Calculated properties

[DFT (PBEsol)] Zr4CN3 [R-3m, rhombohedral]: N(E) within ~0.4 eV of EF = 0.303 states/eV per atom
[DFT (PBE)] CuNiRh4S8 [F-43m, cubic] (remark: doubtful: the average over energy may be far from the value at the Fermi level itself, and can even change the other way): N(E) within ~0.4 eV of EF = 0.607 states/eV per atom
[optB88-vdW] cobalt aluminide (CoAl) [R-3m, rhombohedral], Fe substitutional on Co, 1 in 16: N(E) within ~0.4 eV of EF = 0.937 states/eV per atom, spin polarisation of the electronic states near the Fermi level = -24.44 %, net spin magnetisation per cell = 9.899 μB, maximum site-projected spin moment = 2.018 μB
[DFT (PBE)] Hf6CoBi2 [P-62m, hexagonal]: N(E) within ~0.4 eV of EF = 0.727 states/eV per atom